Computed values

According to DFT (LDA), Rb substituting for Ba in BaAg2BiAs [P4/nmm] (1 in 8) has a near-Fermi-level density of states (DOS, window half-width ≈ 0.4 eV) of 0.304 states/eV per atom.

According to SevenNet-0+D3(BJ) (machine-learned potential), substitutional Cl on the F site (site 4 of 6) in triclinic BaBi2F12 [#2] (1 in 24) has a ΔE_sub of 1.17 eV.

According to DFT-HSE06, Ca substituting for La in La3ZnAlS7 [P63] (1 in 12) has a theoretical maximum gap around the Fermi energy of 3.290 eV and a theoretical HOMO-LUMO gap of 0.000 eV.

According to PET-OMat-S (machine-learned potential), a neutral vacancy on the C sublattice (next to 3 Hf and 3 Sc) in trigonal C2HfSc3Sn2 [#156] (32-atom cell, from the pure elements) has a formation energy E_f of 2.78 eV.

According to SevenNet-l3i5 (machine-learned potential), orthorhombic CsK2S2Tl [#31] has an average volume per atom of 34.3 Å³/atom.

At the r2SCAN+SOC level, a (100)-oriented surface of tetragonal RhSnSr [#129] (11.2 Å film) (remark: doubtful: it includes the strain energy of another functional's geometry) shows a surface energy γ of 0.71 J/m^2.

According to HSEsol, substitutional C on the N site in monoclinic AgBrH3N [#11] (1 in 12) has a theoretical HOMO-LUMO gap of 1.780 eV, a net spin magnetization integrated over the cell of 1 μ_B and a largest atomic spin magnetic moment of 0.301 μ_B.

According to DFT-r2SCAN, a neutral vacancy on the As sublattice in monoclinic AsCsH [#12] (54-atom cell, from the pure elements) has a formation energy E_f of 2.09 eV.

At the DFT-r2SCAN level, trigonal Bi2CuY6 [#157] shows a near-EF spin polarization of 8.88 % and a largest atomic spin magnetic moment of 0.550 μ_B.

At the DFT-r2SCAN level, Ba substituting for Sr in Sr2SnO4 [P42/ncm] (1 in 8) shows an a-axis length of 5.787 Å, a c of 12.61 Å, a mean dopant-site bond length (CN = 7) of 2.777 Å and a relative change in volume per atom of 1.370 %.

According to DFT-HSE06, monoclinic CdPb3SeTe3 [#8] has an a-axis length of 14.78 Å, a lattice constant b of 4.431 Å, a c of 7.930 Å, a D_calc of 7.724 g/cm³, a nearest-neighbor distance averaged over all atoms of 2.991 Å and a cell angle beta (conventional cell) of 98.10 °.

At the DFT-PBEsol level, a (110)-oriented surface of monoclinic Mo4Nb4W3 [#12] (8.9 Å film) shows a work function of 4.32 eV.

At the DFT-HSE06 level, substitutional Mo on the Ta site in orthorhombic Bi3O7Ta [#20] (1 in 4) shows a theoretical HOMO-LUMO gap of 1.714 eV and a net spin magnetization integrated over the cell of 1 μ_B.

At the DFT-r2SCAN level, a neutral Mg antisite on the Ni site in tetragonal B2Mg2NiRh5 [#127] (40-atom cell) shows an average outward breathing displacement of the defect's nearest neighbours of 0.052 Å and a maximum host-atom displacement of 0.057 Å.

According to DFT-HSE06, uraninite (O2U) has a largest atomic spin magnetic moment of 1.698 μ_B. Experimentally, it has an ordered moment of 1.8 μB (fluorite, for U, 0 K).

According to optB88-vdW, cubic Bi3LiO12Sr4 [#229] (remark: doubtful: it includes the strain energy of another functional's geometry) has an E_f of -1.91 eV per atom.

According to DFT-HSE06, substitutional Cr on the Cu site in chalcopyrite AlCuS2 (1 in 10) has an a-axis length of 5.365 Å, a c of 10.48 Å, a mean dopant-site bond length (CN = 4) of 2.453 Å and a relative change in volume per atom of 0.951 %.

At the PET-OMat-S (machine-learned potential) level, monoclinic GeNb2Si5Ti [#5] shows a S-wave velocity of the polycrystalline material of 4.508 km/s and a Debye characteristic temperature from elastic data of 603.1 K.

At the DFT-r2SCAN level, a (110) slab of O4TiV (about 14 Å thick ({112} on the underlying tetragonal axes)) shows an electron affinity χ of 5.18 eV.

At the DFT-r2SCAN level, substitutional Ga on the Ge site in monoclinic GeNaO5Sb [#15] (1 in 6) shows a net spin magnetization integrated over the cell of 1 μ_B and a largest atomic spin magnetic moment of 0.234 μ_B.

According to DFT-r2SCAN, trigonal Cu3In4Ni5 [#156] has an a-axis length of 4.256 Å and a c of 10.60 Å.

According to DFT-r2SCAN, a (100)-oriented surface of monoclinic Mo3Ta [#12] (6.3 Å film) has a work function of 3.91 eV.

At the DFT-r2SCAN level, Hf substituting for Zr in ZrIr5P [P4/mmm] (1 in 4) shows an a-axis length of 3.954 Å, a c of 6.716 Å, a mean dopant-site bond length (CN = 12) of 2.791 Å and a relative change in volume per atom of -0.148 %.

At the OFR2 level, HfSn3O8 [P2] (remark: doubtful: it includes the strain energy of another functional's geometry) shows a mixing enthalpy with respect to Pbcn SnO2 and Pbcn HfO2 of 9.509 meV per atom.